DFT results

formula	space group	case	theory	result	experiment
AgBSe2	-	(110) slab, about 8 Å thick (on the ordered crystal's own axes), with Te for the outermost Se	TM	calculated lowest direct bandgap 1.432 eV	-
tetragonal Cd5S4Se(100) surface	I-4	13.9 Å film	r2SCAN	calculated lowest direct bandgap 1.228 eV	-
triclinic Bi2BaF12	P-1	-	r2SCAN+D4	calculated lowest direct bandgap 3.490 eV	-
monoclinic SnRbCl3(100) surface	P2_1/m	5.5 Å film	PBEsol+D3	calculated lowest direct bandgap 3.717 eV	-
orthorhombic CaO2(001) surface	Immm	13.7 Å film	GLLB-SC	calculated lowest direct bandgap 4.633 eV	-
monoclinic Si(001) surface	P2_1/m	15.7 Å film, hydrogen-capped	WC	calculated lowest direct bandgap 0.277 eV	bulk Si (phase not stated): smallest direct gap = 3.4 eV (4 K)
rhombohedral PtSnTiS6	R3	-	HSEsol	calculated lowest direct bandgap 1.759 eV; reciprocal of the direction-averaged inverse hole effective mass 0.910 m_0	-
Y3CuO6	P-1	(110) surface, 11.5 Å film	HSE06	calculated lowest direct bandgap 2.274 eV	-
tetragonal VTlCs2Se4(100) surface	I-42m	8.4 Å film	vdW-DF2	calculated lowest direct bandgap 1.516 eV	-
orthorhombic HfSiC2(010) surface	Pmc2_1	12.4 Å film	r2SCAN	calculated lowest direct bandgap 0.548 eV	-
monoclinic YSr2SbO6(010) surface	P2_1/c	5.9 Å film	r2SCAN	calculated lowest direct bandgap 2.907 eV	-
orthorhombic PtSr2H6(110) surface	Cmce	10.3 Å film	r2SCAN	calculated lowest direct bandgap 2.235 eV	-
monoclinic La3NPSb(110) surface	P2_1/m	11.5 Å film	AM05	calculated lowest direct bandgap 0.644 eV	-
hexagonal AuAgNa2Te2(11-20) surface	P-6m2	9.3 Å film	HSE06	calculated lowest direct bandgap 2.833 eV	-
tetragonal SnCa3Se4(110) surface	P4/mmm	8.8 Å film	r2SCAN	calculated lowest direct bandgap 1.073 eV	-
orthorhombic InSc2YN4	Imma	-	r2SCAN	calculated lowest direct bandgap 1.226 eV	-